DFT results

Compound  Method  a [Å]  c-axis length [Å]  Volumetric mass density [g/cc]  Average distance from each atom to its closest neighbor [Å]  Shortest S–neighbor distance in the first coordination shell [Å]  Longest S–neighbour distance in the first coordination sphere [Å]  expt.
8H-ZnS  PBEsol  3.787  24.77  4.206  2.320  2.319  2.324  a = 3.82, c = 24.96 Å (8H); ZnS (phase not stated): density = 4.04 g/cm³